With r2SCAN, we obtain for TiZn3 (P63/mmc) a calculated bandgap energy of 0.00 eV.
Calculations on cubic I2Se (Fd-3m) with r2SCAN+rVV10 yield a Se 4p electron count per atom (filled states) of 4.1, a mean energy of the filled selenium 4p states measured from the valence band edge of -3.00 eV, an I 5p electron count per atom (filled states) of 5.0 and a mean energy of the filled iodine 5p states measured from the valence band edge of -1.80 eV.
Calculations on Mg6Pd5Pt (Cmmm) with r2SCAN yield an ε2^inter(0.5 eV) of 63, an ε2^inter(0.75 eV) of 26, an ε2^inter(1 eV) of 15, an ε2^inter(1.25 eV) of 10, an ε2^inter(1.5 eV) of 9.0 and an ε2^inter(2 eV) of 9.4.
Calculations on BaPtAl9 (P63/mmc) with r2SCAN yield a B0 of 78 GPa.
Calculations on Sc4BBr5 (C2/m) with r2SCAN yield an electronic density of states at the Fermi level N(EF) of 0.44 per eV per atom.
With r2SCAN, we obtain for rock-salt VN (Fm-3m) a V 3d electron count per atom (filled states) of 3.4, an occupied V 3d band center relative to the Fermi level of -3.22 eV, a N 2p electron count per atom (filled states) of 4.2 and an occupied N 2p band center relative to the Fermi level of -5.56 eV.
With r2SCAN, we obtain for monoclinic GaPtRh6 (C2/m) a Rh–Ga nearest-neighbor distance of 2.64 Å, a smallest rhodium–rhodium separation d_min of 2.66 Å and a Rh–Pt nearest-neighbor distance of 2.70 Å.
Calculations on tetragonal AcLiMgPt2 (I-4m2) with r2SCAN yield a calculated bandgap energy of 0.00 eV.
With r2SCAN, we obtain for tetragonal EuTl2Y (P4/mmm) an ε2^inter(0.5 eV) of 31, an ε2^inter(0.75 eV) of 42, an ε2^inter(1 eV) of 31, an ε2^inter(1.25 eV) of 25, an ε2^inter(1.5 eV) of 25 and an ε2^inter(2 eV) of 23.
Calculations on orthorhombic HfMg2Zn6 (Immm) with r2SCAN (remark: elastically unstable) yield a 11 component of the elastic stiffness tensor in Voigt notation of 119 GPa, a 12 component of the elastic stiffness tensor in Voigt notation of 54.6 GPa, a 13 component of the elastic stiffness tensor in Voigt notation of 47.6 GPa, a 22 component of the elastic stiffness tensor in Voigt notation of 162 GPa, a 23 component of the elastic stiffness tensor in Voigt notation of 42.3 GPa and a 33 component of the elastic stiffness tensor in Voigt notation of 159 GPa.
Calculations on tetragonal In5Rh (I4/mcm) with r2SCAN yield a Rh–In nearest-neighbor distance of 2.69 Å.
With r2SCAN, we obtain for tetragonal Ge2OSc2Sr2 (I4/mmm) an ε2^inter(3 eV) of 10 and an ε2^inter(5 eV) of 5.0.